First-principles data

FeSb2(010) surface (Pnnm), 6.4 Å film; r²SCAN+rVV10; D(E) averaged from about 0.2 eV below to about 0.2 eV above EF 0.560 states/eV per atom; spin polarisation of the electronic states near the Fermi level 26.96 %; max. atomic spin moment ms 2.208 μ_B